Computed values

| formula | symmetry | case | measured | method | remark | result |
|---|---|---|---|---|---|---|
| Co$_3$PdSi$_4$ | R3, no. 146 | 12 GPa | - | GGA-PBE | - | density of states within about 0.2 eV of the Fermi level 0.406 states/eV per atom |
| dhcp Al | - | - | - | GGA-PBE | - | density of states within about 0.2 eV of the Fermi level 0.406 states/eV per atom; mean Fermi velocity 13.03 10⁵ m/s |
| Si2CGe | Cm | - | - | LDA | - | density of states within about 0.2 eV of the Fermi level 0.130 states/eV per atom |
| α-AuO$_2$F$_6$ | - | ε = -3% along [100], all other strain components zero | - | rev-vdW-DF2 | doubtful: the average over energy may be far from the value at the Fermi level itself, and can even change the other way | density of states within about 0.2 eV of the Fermi level 0.955 states/eV per atom |
| CoNiTe2 | P-3m1 | +2% uniaxial strain along [0001] | - | LDA | - | density of states within about 0.2 eV of the Fermi level 0.817 states/eV per atom; mean Fermi velocity 3.255 10⁵ m/s |
| bcc Fe | Im-3m | -2.4% uniaxial strain along [001] | unstrained Fe (Im-3m): ordered moment 2.2 μB (for Fe, polarized neutron diffraction) | GGA-PBE | - | density of states within about 0.2 eV of the Fermi level 0.934 states/eV per atom; mean Fermi velocity 4.240 10⁵ m/s; spin polarisation near the Fermi level 44.32 %; largest spin moment on one atom 2.126 μB |
| Pt | Fm-3m | - | shear modulus 64 GPa (approximate, sample dependent), Young's modulus 168 GPa (fcc), C11 347 GPa (cubic, single crystal, 298 K), C12 250.7 GPa (cubic, single crystal) | GGA-PBE | - | density of states within about 0.2 eV of the Fermi level 1.870 states/eV per atom; mean Fermi velocity 4.132 10⁵ m/s; shear modulus (Hill average) 57.31 GPa; Young's modulus (Hill average) 159.8 GPa; elastic constant C11 311.6 GPa; elastic constant C12 219.9 GPa |
| TiOCl | Pmmn, no. 59 | +3% equibiaxial strain in (001), other strain components zero | - | r²SCAN | - | density of states within about 0.2 eV of the Fermi level 0.542 states/eV per atom |
| AuZn3 | Pm-3m | - | - | rSCAN | doubtful | density of states within about 0.2 eV of the Fermi level 0.238 states/eV per atom |
| BaPt$_5$ | P6/mmm, no. 191 | -1% biaxial strain parallel to (0001) | - | LAK | - | density of states within about 0.2 eV of the Fermi level 0.613 states/eV per atom; energy relative to the unstrained cell 2.584 meV/atom; mean in-plane stress, positive in tension -1.847 GPa |
| ZrWC | P3m1, no. 156 | -2.25% equibiaxial strain in (11$\bar{2}$0), other strain components zero | - | GGA-PBE | - | density of states within about 0.2 eV of the Fermi level 0.557 states/eV per atom; mean Fermi velocity 2.252 10⁵ m/s; energy relative to the unstrained cell 26.21 meV/atom; mean in-plane stress, positive in tension -13.08 GPa |
| AuCdSn$_2$ | P$\bar{3}$m1, no. 164 | -1.5% biaxial strain parallel to (10$\bar{1}$0) | - | GGA-PBEsol | - | density of states within about 0.2 eV of the Fermi level 0.364 states/eV per atom; energy relative to the unstrained cell 2.403 meV/atom; mean in-plane stress, positive in tension -1.095 GPa |
| VNi$_2$ | I4/mmm, no. 139 | same cell size and shape as TaNi$_2$ | - | GGA-PBEsol | - | density of states within about 0.2 eV of the Fermi level 0.826 states/eV per atom; mean Fermi velocity 2.141 10⁵ m/s |
| TiMoC | P3m1, no. 156 | uniaxial strain ε = +0.5% along [0001] | - | TPSS | - | density of states within about 0.2 eV of the Fermi level 0.547 states/eV per atom; mean Fermi velocity 2.019 10⁵ m/s |
| Lu$_2$PBi | R$\bar{3}$m, no. 166 | - | - | LDA | - | density of states within about 0.2 eV of the Fermi level 0.336 states/eV per atom; mean Fermi velocity 5.456 10⁵ m/s |
| fcc Sn | - | - | - | LDA | - | density of states within about 0.2 eV of the Fermi level 0.525 states/eV per atom |
| AuZn$_2$Sn$_2$ | Ccc2, no. 37 | uniaxial strain ε = -0.75% along [010] | - | PBE+D3(BJ) | - | density of states within about 0.2 eV of the Fermi level 0.401 states/eV per atom |
| CoPtAl | P3m1, no. 156 | same cell size and shape as CoPtNi | - | PW91 | - | density of states within about 0.2 eV of the Fermi level 0.693 states/eV per atom; mean Fermi velocity 4.014 10⁵ m/s |
| ordered W$_{0.25}$Mo$_{0.75}$ | P2/m, no. 10 | uniaxial strain ε = +2.4% along [001] | - | GGA-PBEsol | - | density of states within about 0.2 eV of the Fermi level 0.573 states/eV per atom; mean Fermi velocity 7.075 10⁵ m/s; uniaxial stress, positive in tension 7.907 GPa |
| InLiO | P4/mmm | +1.6% biaxial strain in the (110) plane, other dimensions held | - | LDA | - | density of states within about 0.2 eV of the Fermi level 0.155 states/eV per atom; energy relative to the unstrained cell 4.238 meV/atom; mean in-plane stress, positive in tension 3.594 GPa |
| ZrNb3Si4 | Pmm2 | - | - | RPBE | - | density of states within about 0.2 eV of the Fermi level 0.490 states/eV per atom |
| CuO | P4$_2$/mmc, no. 131 | +1.5% biaxial strain parallel to (001) | - | GGA-PBEsol | - | density of states within about 0.2 eV of the Fermi level 0.553 states/eV per atom; mean Fermi velocity 3.004 10⁵ m/s |
| Na$_2$YBiSb | P4/nmm, no. 129 | - | - | r²SCAN | - | density of states within about 0.2 eV of the Fermi level 0.137 states/eV per atom |
| NaAgB$_2$Te$_4$ | I422, no. 97 | - | - | PBE+D3(BJ) | - | density of states within about 0.2 eV of the Fermi level 0.087 states/eV per atom |